Calculated properties

| Crystal | Space group | System | Method | Remark | Result |
|---|---|---|---|---|---|
| metathesis reaction WF₆ + AlH₃ → WHF₅ + AlH₂F in the gas phase | - | - | PW6B95-D3(BJ)//ωB97X-D3(BJ) | not checked against measurements | 298 K enthalpy of the transition structure for elementary step 2 of 2 on the singlet PES relative to infinitely separated reactants -63.6 kJ/mol |
| pristine Rh(111) | - | O atom (bonded to H and C) of intact adsorbed EtCOOH, coverage 1.01 per nm² | r2SCAN on r2SCAN+rVV10 geometries | - | ground-state Bader charge of O -1.23 e; Bader atomic charge q(O) in the core-hole final state, hole charge counted -0.79 e; Bader electron gain ΔN of the adsorbate in response to core ionization (overestimates the transferred charge) 0.57 |
| antiparallel-stacked HfSe₂ bilayer (interlayer sliding, AbC AcB → AbC BaC) | - | at -4% biaxial strain, sites lettered from the bottom, anions in capitals | rev-vdW-DF2 | the same calculation in r2SCAN+rVV10 missed its lab check; rough, as the gap is nearly or fully closed; sensitive to the choice of valence shells | shear domain wall width (Frenkel-Kontorova model) 4.35 nm |
| inward hopping of H atoms at the CoSi(100) surface with Co/Si termination | - | 1.3 H atoms/nm², from its most stable site on the surface to that up to 2.15 Å deep, no tunneling | rev-vdW-DF2 + harmonic transition-state theory | not checked against measurements | decimal logarithm of the rate constant k in reciprocal seconds at 200 °C 2.2; decimal logarithm of the rate constant k in reciprocal seconds at 300 °C 4.1; decimal logarithm of the rate constant k in reciprocal seconds at 400 °C 5.4 |
| underdense amorphous InGaZnO₄ of density 4.75 g/cm³ | - | Zn atom (with a share of the trapped electrons; neighbours O at 1.96, 2.05 and 2.05 Å; nearest metal In at 2.70 Å; 3.64 Å from the defect) at interstitial H (charge -1; as a hydroxyl; nearest metals Zn at 2.5 Å, In at 2.9 Å, Ga at 3.3 Å, Ga at 3.4 Å and Zn at 3.6 Å) | HSE06 on r2SCAN geometries | such values missed their lab check; a learned potential made the glass; it may ionize in a larger cell; metals trap two of the electrons, and in HSE06 such forms are almost never as stable as charge +1 | nuclear quadrupole coupling constant C_Q of ⁶⁷Zn 29.0 MHz; η_Q 0.27 |
| aluminium | Fm3̄m, cubic | impurity-diffusion jump of one ruthenium atom into a neighboring aluminum vacancy, 2.83 Å jump with fractional vector 0, 0.5, 0.5 | DFT-PBEsol | not checked against measurements | migration barrier 1.75 eV |
| diamond (carbon) | - | Be at a substitutional site (Be(C)), net spin 1 μB at charge -1 and 0 μB at charge -2 | DFT-r2SCAN | such values missed their lab check | structural relaxation energy of the q = -1 state from the atomic positions of the q = -2 state 0.19 eV; HR factor, q = -1, starting at the q = -2 geometry 1.8; effective phonon energy at charge -1, -1/-2 configuration coordinate 105 meV; structural relaxation energy of the q = -2 state from the atomic positions of the q = -1 state 0.31 eV; HR factor, q = -2, starting at the q = -1 geometry 2.5; effective phonon energy at charge -2, -1/-2 configuration coordinate 126 meV |
| sapphire (aluminum(III) oxide) | - | Ir dopant on an Al site (Ir(Al)), net spin 1 μB at charge +1 and 0 μB at charge 0 | HISS | this method missed its lab check | charge-state transition level (+1/0) referenced to the VBM 2.89 eV; charge-state transition level (+1/0) under the CBM 6.56 eV |
| gas-phase ion-pair formation e⁻ + HfCpH3 → HfCpH2⁺ + H⁻ + e⁻ | - | - | ωB97M-V//ωB97X-D3(BJ) | not checked against measurements | 0 K thermochemical threshold energy 8.94 eV |
| amorphous In-Ga-Zn oxide (In:Ga:Zn = 4:1:1) | - | In atom (neighbours O at 2.08, 2.11, 2.17, 2.23, 2.39 and 2.54 Å; nearest metal In at 3.22 Å; 6.06 Å from the defect) at an O vacancy (charge +1; the missing O was bonded to 3 In and 2 Zn; nearest metals In at 2.4 Å, Zn at 2.4 Å, In at 2.5 Å, Zn at 2.5 Å and In at 2.6 Å) | DFT-r2SCAN | a learned potential made the glass; it may ionize in a larger cell; this form is never the stable one in HSE06 | spin-up minus spin-down s-electron count in the atomic PAW sphere 0.004 electrons; p-orbital spin population in the atom's PAW sphere 0.001 electrons; net spin of d character in the atom's projector augmented-wave sphere 0.001 electrons |
| H in the core of the Σ5 (001) CSL twist boundary in bcc Mo | - | interstitial, 1.01 solute atoms per nm² | r2SCAN + Landauer transport | this method missed its lab check on pure metals' clean boundaries; may not be converged | additional specific resistance due to the solute 0.030 fΩ m²; Sharvin-corrected specific resistance 1.15 fΩ m²; average reflection probability R 58.7 %; G/A (Landauer) 0.5112 ×10¹⁵ S/m² |
| clean GaAs(110) | - | C atom (bonded to O and 2 C; one of 2 alike) of intact adsorbed acetylacetone (enol), coverage 0.74 per nm² | r2SCAN ΔSCF on r2SCAN+rVV10 geometries | not checked against measurements; less sure, as electrons probably drifted into a level that the hole pulls down | C 1s core-level shift relative to C bonded to O and 2 C in gas-phase Hacac (heavy-atom neighbors at 1.25, 1.43 and 1.50 Å) -0.98 eV; final-state (screening) part of the C 1s shift (relative to C bonded to O and 2 C in gaseous Hacac, 1.25, 1.43 and 1.50 Å from its heavy neighbours) -2.72 eV |
| reactant complex of the gas-phase reaction Si(CH3)3(NHSi(CH3)3) + cyclo[OSiH2OSiH2] → Si(CH3)3(NHSiH2OSiH2OSi(CH3)3) | - | singlet; second reactant: a molecular model of a siloxane ring of two Si; surface modeled: silica | ωB97X-D3(BJ) | - | Si-N bond distance (bond that forms during the reaction) 2.20 Å; bond order (Mayer) of the Si–N bond formed on going from reactants to products 0.42 |
| the reaction Mo(NH2)F4* → Mo(NH2)F3* + F* on Mo/N-terminated β-Mo2N(001) | - | - | rev-vdW-DF2 | - | Mo-F bond length in the transition state (breaking bond) 3.09 Å; magnitude of the TS imaginary frequency with the slab atoms held fixed 115 cm-1; Q_ads^TS (Bader, net) -1.51 e; zero-point energy correction to the forward activation energy -0.03 eV |
| ZrO₂:Si (Pca2₁, Si on 6.25% of cation sites) | - | clamped to the polar phase's (001) plane at +2% biaxial strain, in its own lowest orientation, one quasi-random Zr30Si2O64 cell | r2SCAN+rVV10 | the best-oriented polar phase is strongly distorted | mean Bader net atomic charge on silicon 3.30 e; mean Bader net atomic charge on zirconium 2.69 e; mean Bader net atomic charge on oxygen -1.36 e |
| the gas-phase dissociation Hacnac → CH3NHC(CH3)CHCO + CH3 | - | parent molecule: 4-methylamino-3-penten-2-one | B2GP-PLYP-D3(BJ)//ωB97X-D3(BJ) | not checked against measurements | bond dissociation energy D_0 3.57 eV |
| near-interfacial V_O defect with one N atom added, a-HfO₂ on a-In₃GaZn₂O₈ | - | 0.1 Å into the amorphous HfO2 from interface 1 | DFT-HSE06 | one site in one model; this method missed its lab check | isotropic 14N hyperfine splitting constant of the atom bearing the most spin density, in the +4 charge state 34.2 MHz |
| O₂* dissociation to 2 O* on CH₂CHCH₂/Ir(111) at a coverage of 1.9 CH₂CHCH₂/nm² | - | 1.03 nm² cell | harmonic transition-state theory on optB88-vdW//rev-vdW-DF2 | the same calculation in rev-vdW-DF2 missed its lab check on clean surfaces' barriers | log10 of the forward rate constant in s⁻¹ at 200 °C 12.5; log10 of the forward rate constant in s⁻¹ at 300 °C 12.6; log10 of the forward rate constant in s⁻¹ at 400 °C 12.6; log10 k_b (s⁻¹ per site, unit coverages) at 300 °C -6.5 |
| the aqueous cleavage of the Si-H bond of Si(OSiH3)(SiH3)(OH)-H (a cluster model of silicon with oxygen) by F⁻ | - | 3 further explicit waters, etchant at 1 mol/L, associative path | LC-ωPBE-D3(BJ)/SMD//B3LYP-D4 | this method missed its lab check | Gibbs free energy barrier at 25 °C (largest rise from the reactants or any preceding minimum) 76.1 kJ/mol; log10(k_Eyring/s⁻¹) per bond at 25 °C with 1 mol/L etchant -0.5 |
| Na_W in free-standing monolayer 2H-WS₂ | - | - | r2SCAN+rVV10 | not checked against measurements | neutral-defect formation energy versus bcc Na and bcc W 5.03 eV |
| a 6-atom Ag cluster on bare Si(100), with buckled dimers (p(2×2)) | - | lowest form found, unreacted with the surface | rev-vdW-DF2 | the same calculation in r2SCAN+rVV10 missed its lab check; may include a change of the surface itself | average adatom–adatom binding energy per atom of the cluster, isolated-adatom reference (positive = attractive) 0.23 eV; binding energy of one atom to the rest of the adsorbed cluster, relative to an isolated adatom (positive if bound) 0.29 eV |
| amorphous Si₄₀C₄₄H₆₀ (SiC:H, [H] = 42 at.%) | - | reaction Si-C + NH3 → Si-NH2 + H-C of one molecule with one Si-C bond, lowest found in a search over such bonds | r2SCAN+rVV10 | this method missed its lab check on reaction energies; the glass is a bond-switching model | energy of the product minus that of the free molecule plus the empty glass -1.15 eV |
| amorphous SiO₂ film surface with an areal OH density of 4.1/nm² | - | tetrakis(ethylmethylamido)hafnium adsorbed on a full inhibitor layer of butylphosphonic acid (bound by BuPO3H2 + OH* → PC4H10O3* + H2O; 3.4 per nm²), 1.45 nm² cell | r2SCAN+rVV10 | not checked against measurements; one patch of a glass that a learned potential made; the slab has a lower form | non-dissociative adsorption energy (negative if bound) -0.96 eV |
| the gas-phase reaction In(iPr)Cl2 → InHCl2 + propene | - | - | CCSD(T)//PBE0-D3(BJ) | not checked against measurements | ΔH‡_298K for a single step 208.3 kJ/mol |